Calculated properties

Formula & Symmetry & System & Theory & Remark & Total spin population on the Al atoms [electrons] & Total spin population on the Ca atoms [electrons] & Total spin population on the N atoms [electrons] \\
\hline
wurtzite AlN & No. 186 & Ca_{Al}–Ca_{Al} complex, q = +1, S = 3/2, approximately C1 symmetry & PBEsol on HSE06 geometries & the ground state is unsure & 0.04 & 0.14 & 2.81 \\